Simulation summary

r2SCAN run on tetragonal ordered Hf0.75Zr0.25Fe (space group P4/mmm), applied [110]–[001] shear of +1.12% finished: electronic DOS in a window of about ±0.2 eV centered on the Fermi energy = 0.249 states/eV per atom, strain energy E_s = 0.480 meV atom⁻¹, tangential stress = 0.890 GPa